Calculations on three-coordinated Ge defect (2 × Ge, 1 × O neighbors) near the interface of Ge(001) with GeO2 (0.9 Å into the Ge from interface 1, total charge 0, reaction: Ge-F + H2O → Ge-OH + HF) with RPBE (remark: one path at one site in one model; not checked against measurements) yield a forward barrier of 0.73 eV, a reverse barrier of 0.72 eV and a reaction energy (final less initial state) of 0.01 eV.
Calculations on the etch step (*Ge)3GeH + Br(g) → (*Ge)3Ge• + HBr(g) (Br• taking H) on H-terminated Ge(111) (one H per surface Ge atom) (A_cell = 1.25 nm²) with HSE06-D3(BJ)//r2SCAN+rVV10 with a ωB97M-V cluster correction (remark: not checked against measurements) yield a desorption energy of the gaseous product of 0.15 eV.